Computed values

We ran PBEsol (partly with r²SCAN force constants) + T-matrix and Boltzmann transport on Be incorporated on the C sublattice (Be_C) in zincblende SiC (neutral charge state, spin moment 2 μ_B, defect density 1×10²⁰ cm⁻³, within the RTA at 300 K) (remark: the same calculation in r2SCAN missed its lab check; leaves out scattering by the defect's spin or reorientation; may not be converged in the phonon mesh; from a small supercell, whose images affect the defect strongly) and found that its frequency up to which the spectral thermal conductivity integrates to 50% of κ_lat is 1.9 THz and its phonon mean-free-path threshold below which 50% of heat conduction occurs is 1200 nm.